r2SCAN with the RPA's correction gives a neutral Sn vacancy in NiAs-type PtSn in P63/mmc a tin vacancy energy E_vac with the random-phase approximation (RPA) correction of 2.98 eV.